DFT results

Crystal	System	Functional	Remark	Result
clean β-Si3N4(0001) surface	surface N atom (bonded to 2 Si, and to Hf of the adsorbate; 0.2 Å below the adsorbate-free surface's top heavy atom; one of 3 alike) beside intact adsorbed Hf(NMe2)4, coverage 0.67 per nm²	r2SCAN ΔSCF on r2SCAN+rVV10 geometries	its lab check passed, but had no case like this; the surface is metastable, as it has a lower form; partly dissociated, with a bond stretched by over 18%	EB(N 1s) (adsorbate-free surface E_vac = 0, calibrated to one experimental line) 401.99 eV; N 1s binding energy shift relative to the substrate peak -0.65 eV; N 1s BE shift from the substrate line (initial-state part only) -0.37 eV; final-state (screening) contribution to the N 1s binding energy shift from the substrate line -0.28 eV
α-cristobalite SiO2(101) with 4.9 single silanols per nm²	N atom (in C4H13HfN2O; bonded to 2 C and Hf; one of 2 alike) of the adsorbed product of the step O-Hf(C5H5)(NMe2)2* + H2O → O-Hf(NMe2)2(OH)* + CpH (earlier: HfCp(NMe2)3 binds at O-H and loses NMe2 as HNMe2), coverage 0.61 per nm²	PBEsol ΔSCF on r2SCAN+rVV10 geometries	its lab check passed, but had no case like this; the product may have lower forms	EB(N 1s) (adsorbate-free surface E_vac = 0, calibrated to one experimental line) 403.77 eV